Simulation summary

Formula & Space group & Functional & net magnetization [μ_B/atom] \\
\hline
Cs2 F6 Po1 & Fm-3m, #225 & r²SCAN & 0.00 \\